According to vdW-DF-cx, a sheet of BiSbTe3 (+1% biaxial strain in its plane) has a calculated minimum direct energy gap of 1.064 eV.
At the r2SCAN0 level, ScAlN2 (space group P4/mmm) (+2% biaxial strain in the (001) plane) shows a calculated minimum direct energy gap of 2.955 eV.